First-principles data

Sn incorporated on the P sublattice (Sn_P) in orthorhombic PVO4 (space group Cmcm, no. 63) (on 1 of 6 sublattice sites) was studied in vdW-DF2 (remark: not the ground state), where its theoretical gap between filled and empty levels equals 0.000 eV.
Li incorporated on the Hg sublattice (Li_Hg) (site 4 of 4) in Hg7STe6 (space group I-4m2, no. 119) (on 1 of 14 sublattice sites) was studied in HSE06, where its theoretical gap between filled and empty levels equals 0.000 eV.
Within r2SCAN, a neutral La interstitial in La2MoO6 (space group P21/c) (36-atom cell) (remark: doubtful: two programs disagree under PBEsol) is found to have a theoretical gap between filled and empty levels of 0.579 eV.
Sn3Ge2Si7 (space group Pm, no. 6) was studied in LDA, where its theoretical gap between filled and empty levels equals 0.179 eV.
Rb2OsF2Br4 (space group C2/m) was studied in LDA+U, where its theoretical gap between filled and empty levels equals 0.125 eV.
Within r2SCAN, I substituting for Se (site 5 of 5) in Hg6SSe5 (space group P1) (1 in 10) is found to have a theoretical gap between filled and empty levels of 0.000 eV.
Ge incorporated on the Sb sublattice (Ge_Sb) (site 2 of 4) in In4AlAsSb4 (space group Imm2, no. 44) (on 1 of 12 sublattice sites) was studied in PBEsol, where its theoretical gap between filled and empty levels equals 0.000 eV.
Within PBEsol, Pb4Se3Te (space group Cmmm, no. 65) is found to have a theoretical gap between filled and empty levels of 0.058 eV.
Within HSE06, a neutral missing Ga atom (v_Ga) in Ga2BAs3 (space group I-4m2, no. 119) (54 atoms per supercell) (remark: doubtful: a missing or small moment may come from starting with too little spin, or none) is found to have a theoretical gap between filled and empty levels of 0.000 eV.
CsK3Mg2Pb2 (space group Pm, no. 6) was studied in HSE06, where its theoretical gap between filled and empty levels equals 0.122 eV.
Ga2Al2AsSb3 (space group Cm) was studied in HISS+SOC, where its theoretical gap between filled and empty levels equals 0.150 eV.
A neutral Sb-on-Ga antisite defect (Sb_Ga) in GaAl3As2Sb2 (space group P-4m2, no. 115) (32 atoms per supercell) was studied in HSE12 (remark: doubtful: the run may have ended in a false, metastable or unconverged electronic or spin state), where its theoretical gap between filled and empty levels equals 0.000 eV, its net spin moment of the cell equals 0.000 μB and its largest spin moment on one atom equals 0.024 μB.
A neutral Hg-on-Rb antisite defect (Hg_Rb) in Rb2PdHg2Cl8 (space group C2/m, no. 12) (26 atoms per supercell) was studied in r2SCAN, where its theoretical gap between filled and empty levels equals 0.380 eV.
Within SOGGA, Pb incorporated on the Ag sublattice (Pb_Ag) in Cs3KAg2Sb2 (space group Pm, no. 6) (on 1 of 8 sublattice sites) is found to have a theoretical gap between filled and empty levels of 0.000 eV.
Within DD-r2SCANH, Fe incorporated on the Sn sublattice (Fe_Sn) in SnS2 (space group Fd-3m, no. 227) (25% Fe-doped) is found to have a theoretical gap between filled and empty levels of 1.037 eV, a net spin moment of the cell of 2 μB and a largest spin moment on one atom of 2.474 μB.
Within PBE0, N incorporated on the O sublattice (N_O) (5-fold site) in Ba2CuWO6 (space group I4/mmm, no. 139) (on 1 of 24 sublattice sites) is found to have a theoretical gap between filled and empty levels of 0.000 eV, a net spin moment of the cell of 5 μB and a largest spin moment on one atom of 0.837 μB.
Within optB88-vdW, Au incorporated on the Si sublattice (Au_Si) in BaSi2 (space group P4332, no. 212) (on 1 of 16 sublattice sites) is found to have a theoretical gap between filled and empty levels of 0.000 eV.
Within GFN1-xTB (tight binding), a neutral missing Ge atom (v_Ge) in SiGe (space group P4122, no. 91) (64 atoms per supercell) is found to have a theoretical gap between filled and empty levels of 0.000 eV.
Within LDA, a neutral N-on-S antisite defect (N_S) in NiC2N2S2 (space group C2/m, no. 12) (42 atoms per supercell) (remark: doubtful: the moment doesn't fit the electron count, so bands are partly filled on this k-mesh) is found to have a theoretical gap between filled and empty levels of 0.000 eV.
Within PBEsol, Y incorporated on the Cd sublattice (Y_Cd) in chalcopyrite CdGeAs2 (on 1 of 10 sublattice sites) is found to have a theoretical gap between filled and empty levels of 0.000 eV.
Within PBEsol, CaAs2 (space group P21/m, no. 11) is found to have a theoretical gap between filled and empty levels of 0.000 eV.
In4Ga2B2As7N (space group P1, no. 1) (two dopants in close proximity) was studied in HSE06, where its theoretical gap between filled and empty levels equals 0.047 eV.
Within HSE06, In substituting for Si (site 5 of 7) in 21R-SiC (space group R3m) (14.3% In) is found to have a theoretical gap between filled and empty levels of 0.000 eV.
A neutral Hf interstitial in Hf3TiS4Se4 (space group P-3m1) (36-atom cell) was studied in HSE06+D3(BJ), where its theoretical gap between filled and empty levels equals 0.000 eV.
Within HSE12, a neutral Si interstitial in Sn6Ge7Si3 (space group Pm) (32-atom cell) is found to have a theoretical gap between filled and empty levels of 0.083 eV.
Within PBEsol, C substituting for P (4-fold site) in RbKAuP (space group Amm2) (1 in 8) is found to have a theoretical gap between filled and empty levels of 0.139 eV.
Within HSEsol, Cu2ZnSnSe4 (space group I-42m) is found to have a theoretical gap between filled and empty levels of 0.694 eV.
Te substituting for S in LaAsS (space group Pnma) (1 in 8) was studied in r2SCAN+D3(BJ)-ATM, where its theoretical gap between filled and empty levels equals 0.000 eV.
Within PBEsol, V substituting for Zr in ZrNb3O6 (space group R-3) (1 in 4) is found to have a theoretical gap between filled and empty levels of 0.000 eV.
Within HSEsol, Ga incorporated on the Mn sublattice (Ga_Mn) in tetragonal KMnF3 (space group I4/mcm, no. 140) (on 1 of 8 sublattice sites) is found to have a theoretical gap between filled and empty levels of 1.452 eV, a net spin moment of the cell of 4 μB and a largest spin moment on one atom of 4.418 μB.
Within r2SCAN, Mn substituting for Nb (site 1 of 2) in Nb3Ni5Sb5 (space group P1) (1 in 6) (remark: doubtful: the moment doesn't fit the electron count, so bands are partly filled on this k-mesh) is found to have a theoretical gap between filled and empty levels of 0.000 eV.
A neutral Te-on-Mo antisite defect (Te_Mo) (next to 4 S and 2 Te) in Mo4S4SeTe3 (space group Cm, no. 8) (24 atoms per supercell) was studied in LDA, where its theoretical gap between filled and empty levels equals 0.025 eV.